DFT results

Calculations on NaH5TeO6 (P1) with r2SCAN+rVV10 yield a volume of 8.8 Å3/atom. With r2SCAN+rVV10, we obtain for CONBr (Cm) an enthalpy of formation of -0.03 eV atom⁻¹. Calculations on Tl2SnTe2 (P-3m1) with HSE06 yield a computed band gap E_g of 0.00 eV. Calculations on NaAlTe2 (Pna21) with HSEsol yield a computed band gap E_g of 3.23 eV. Calculations on SiH3Br (Cmc21) with PBE+D3 yield an enthalpy of formation of -0.20 eV atom⁻¹. With HSE06, we obtain for KCO2F (Cm) a net magnetic moment μ of 0.00 μB/atom. Calculations on Y3MgH5 (P4/nmm) with PBE yield a calculated density of 3.85 g/cm3, a decomposition energy ΔE_d (compound minus competing phases) of 7 meV/atom, an atomisation energy per atom of 3.42 eV atom⁻¹ and a DOS at the Fermi level of 0.31 per eV per atom. Calculations on Mg2TaO3F3 (Cm) with r2SCAN yield a volume of 11.9 Å3/atom. With r2SCAN+D4, we obtain for GaGe2Br7 (P-1) a computed band gap E_g of 2.73 eV. With optB86b-vdW, we obtain for β-AgBiSe2 an enthalpy of formation of -0.26 eV atom⁻¹. In the lab, AgBiSe2 (P-3m1) shows a formation enthalpy of -94.1 kJ/mol (298 K, EMF). Calculations on CsCuMg2Se3 (P42/mmc) with HSE06 yield a computed band gap E_g of 1.75 eV. Calculations on Cr2GaC (P63/mmc) with r2SCAN yield an incompressibility of 143 GPa. In experiments on it, the bulk modulus is 188 GPa (MAX phase).